[r2SCAN meta-GGA] zinc-blende gallium antimonide (F-43m, #216), vanadium substitutional on Ga, energetically preferred configuration in each charge state (remark: not checked against measurements): relaxation volume in charge state -1 with the Fermi level at the valence band maximum = 3.9 Å^3, relaxation volume ΔV_rel of the -1 charge state, Fermi energy at the conduction band edge = -18.7 Å^3, gradient of formation energy against tensile biaxial strain, (001) plane, charge -1, p-type limit (EF at VBM) = -15 meV/%, dE_f/dε for uniaxial stress ∥ [110] (ε > 0 in tension, q = -1, EF = E_VBM, min. over orientations) = -21 meV/%, formation energy change per unit tensile strain under [110] uniaxial stress, highest value over orientations, q = -1, EF at the valence band maximum = 6 meV/%
[DD-r2SCAN] monoclinic hafnium oxide (P21/c, #14), Ca_{Hf}-Ta_{Hf} complex, energetically preferred configuration in each charge state (remark: not checked against measurements): relaxation volume in charge state -2 with the Fermi level at the valence band maximum = 8.3 Å^3, relaxation volume ΔV_rel of the -2 charge state, Fermi energy at the conduction band edge = 5.8 Å^3